Computed values

Q: What does PBEsol ΔSCF on r²SCAN+rVV10 geometries give for an N atom (in N2O; bonded to N and O) of reacted N2O (turned into CH3N2O (with CH3 from the slab, on Si)) on (101) surface of α-cristobalite SiO$_{2}$ bearing 2.4 trimethylsiloxy and 2.4 OH groups per square nanometer (0.61 nm⁻² coverage) (remark: not checked against measurements; one of several forms of this termination; other products may be lower)?
A: The core-level N 1s binding-energy shift (relative to N bonded to N and O in gaseous N2O) is -5.64 eV.